First-principles data

Crystal; Symmetry; expt.; Functional; Shear modulus [GPa]; Young's modulus [GPa]
NbCuO3; C2/m, monoclinic; -; r²SCAN+rVV10; 26; 68
AlNiCo3Si3; Pm, monoclinic; -; r²SCAN; 105; 264
CuAsF6; R-3, rhombohedral; -; r²SCAN; 11; 26
CrCs8As14O4; C2, monoclinic; -; r²SCAN+rVV10; 4; 11
V2IrO6; P321, trigonal; -; r²SCAN; 101; 265
HfAlNaSe4; C2/m, monoclinic; -; r²SCAN; 16; 41
Mo3O4; I41/amd, tetragonal; -; r²SCAN+U; 45; 122
Fe2OF4; P21/c, monoclinic; -; r²SCAN+U; 35; 91
CuNi4O5; C2/m; -; r²SCAN+U; 93; 242
Ir49W3Hf12; Fm-3m, cubic; -; r²SCAN; 192; 478
KSbO3-type Ir3La3O11; -; -; r²SCAN; 57; 153
GaCuMn2; I4/mmm, tetragonal; -; r²SCAN; 47; 122
Fe3TeI4; P213, cubic; -; r²SCAN+U+rVV10; 8; 20
BaCO3; Pmmn; -; r²SCAN; 23; 63
La2Co2In; Cmmm; -; r²SCAN; 28; 72
Ti3Ni2N3; I4/mmm, tetragonal; -; GGA-PBEsol; 148; 373
AgGaS2; Fd-3m; AgGaS2 (I-42d): shear modulus = 19 GPa, Young's modulus = 52 GPa; r²SCAN; 37; 98
ScMo(BO3)2; C2/c; -; r²SCAN; 81; 213
VNbSb4; Cm, monoclinic; -; r²SCAN; 70; 167
Mn7SiO16; Cmmm, orthorhombic; -; r²SCAN+U; 131; 337
VCa4O5; C2/m, monoclinic; -; r²SCAN; 86; 210
rhombohedral Al4C3; -; -; r²SCAN; 124; 300
Zr3NS4O17F5; P1, triclinic; -; r²SCAN; 12; 31
Co2MnO5(OH); Pmn21; -; r²SCAN; 145; 358